{"formula": "MgPbO2", "sg": "P4mm", "case": "sheet, 1 layer", "xc": "HSE06@PBE", "remark": "doubtful", "valence band maximum below the vacuum level [eV]": 4.99}
{"formula": "trigonal LuF3", "sg": "No. 164", "case": "(11-20) face, 7.7 Å thick", "xc": "PBEsol", "valence band maximum below the vacuum level [eV]": 8.17}
{"formula": "In2TeSe", "sg": "P3m1", "case": "sheet, 3 layers", "xc": "r²SCAN", "remark": "doubtful", "valence band maximum below the vacuum level [eV]": 5.55}
{"formula": "1T-HfS2", "sg": "No. 164", "case": "2D form, 4 layers thick", "xc": "HSE06", "valence band maximum below the vacuum level [eV]": 6.86}
{"formula": "trigonal Li2ZrF6", "sg": "No. 162", "case": "(10-10) face, 12.9 Å thick", "xc": "LAK", "valence band maximum below the vacuum level [eV]": 9.36}
{"formula": "rock-salt AgCl", "sg": "Fm-3m", "case": "(001) surface, 21.8 Å film", "experiment": "AgCl (Fm-3m): ionisation energy = 6 eV (photoemission threshold)", "xc": "PW91", "valence band maximum below the vacuum level [eV]": 5.51}
{"formula": "HfSSe", "sg": "P3m1", "case": "sheet, 2 layers", "xc": "LDA", "remark": "doubtful", "valence band maximum below the vacuum level [eV]": 5.73}
{"formula": "1T-HfSe2", "case": "2D form, 4 layers thick", "xc": "PBE", "valence band maximum below the vacuum level [eV]": 5.71}